DFT results

(0 1 0)-oriented ordered Ga1.5Al1.5O4 surface [Cm] by r²SCAN -> surface energy 1.71 J/m²
trirutile NiTa2O6 by derived from displacements and Berry phases for the dielectric response (r2SCAN+U) -> mean frequency of the polar vibrations 256 cm⁻¹
KPbO3 [Pm-3m] by r2SCAN+rVV10 -> bulk modulus 92 GPa
MgAl2SiN4 [Pnma] by DD-r2SCANH -> excess of the least direct gap over the band gap by DD-r2SCANH 0.12 eV